{"compound": "monoclinic ScGe2SbSeS4", "space_group": "#8", "method": "HSE12+SOC", "atomic volume [Å3/atom]": 24.4}
{"compound": "Mg3Cu3Ge", "space_group": "R-3m", "method": "r2SCAN", "heat of formation [eV per atom]": 0.04}
{"compound": "Ti6PtGa", "space_group": "Pm-3", "method": "PBEsol", "atomic volume [Å3/atom]": 15.6}
{"compound": "monoclinic SrTiF5", "space_group": "#15", "system": "at p = 3 GPa", "method": "PBEsol", "softest optical mode frequency at q = 0 (negative if unstable) [1/cm]": 31.29}